Computed values

We ran r2SCAN on the point defect V_K⁰ (site 1 of 2) in BiNb2K3O9 (P-3m1, No. 164) (periodic cell with 30 atoms) and found that its avg. 1NN radial relaxation around the defect (+ outward, − inward) is 0.020 Å and its maximum displacement of a host atom from its unrelaxed position is 0.057 Å.